Simulation summary

a-(HfO<sub>2</sub>)<sub>0.637</sub>(SiO<sub>2</sub>)<sub>0.264</sub>(La<sub>2</sub>O<sub>3</sub>)<sub>0.099</sub> was studied in r²SCAN+rVV10 (remark: a learned potential made the glass; this method failed its lab check; its conductivities tend to be low), where its κ<sub>AF</sub>(100 K) equals 0.363 W/mK, its κ<sub>AF</sub>(150 K) equals 0.488 W/mK, its κ<sub>AF</sub>(200 K) equals 0.580 W/mK, its κ<sub>AF</sub>(250 K) equals 0.647 W/mK, its κ<sub>AF</sub>(400 K) equals 0.756 W/mK and its κ<sub>AF</sub>(500 K) equals 0.791 W/mK.
Within r²SCAN+rVV10, a-SnO<sub>2</sub>–In<sub>2</sub>O<sub>3</sub>–ZnO (76.1 mol% SnO<sub>2</sub>, 13.6 mol% In<sub>2</sub>O<sub>3</sub>, 10.2 mol% ZnO) (remark: a learned potential made the glass; this method failed its lab check; its conductivities tend to be low) is found to have a κ<sub>AF</sub>(600 K) of 0.909 W/mK.
Within r²SCAN+rVV10, a-Si<sub>0.67</sub>La<sub>0.19</sub>Al<sub>0.14</sub>O<sub>1.12</sub>N<sub>0.48</sub> (remark: a learned potential made the glass; this method failed its lab check; its conductivities tend to be low) is found to have a κ<sub>AF</sub>(600 K) of 1.06 W/mK.
Within r²SCAN+rVV10, a-Ge<sub>5</sub>Te<sub>52</sub>S<sub>43</sub> (at.%) (remark: a learned potential made the glass; this method failed its lab check; its conductivities tend to be low) is found to have a κ<sub>AF</sub>(600 K) of 0.137 W/mK.